Simulation summary

compound & case & functional & remark & result \\
\hline
α-cristobalite SiO2(101) with 4.9 single silanols per nm² & etch step (*O)2GeF2 + HF(g) → (*O)GeF3 + *OH (HF breaking the Ge-O back bond; once the site has reacted with 1 HF; Ge in place of the reacting Si atom), 1.63 nm² cell & RPBE//r²SCAN+rVV10 & r2SCAN+rVV10 missed its lab check on barriers & barrier height ΔE‡ above the adsorbed pre-reaction complex 1.00 eV; transition-state energy minus the sum of the isolated reactant energies 0.69 eV; backward barrier 0.60 eV \\
Cl/Si(100)-(2×1) at one Cl per dimer atom & reaction SiH3Me → SiH2Me* + H* (opening one of the surface's Si-Si bonds; SiH3Me = methylsilane), surface cell area 1.18 nm² & rev-vdW-DF2//r²SCAN+rVV10 & r2SCAN+rVV10 missed its lab check on barriers; a higher saddle may lie on the way & barrier height measured from the adsorbed state 2.06 eV; transition-state level, with the zero of energy at the separated reactants 1.88 eV \\